* MoSTe (Cm), -1.5% uniaxial strain along [010]: rVV10 cell volume per atom 23 Å^3/atom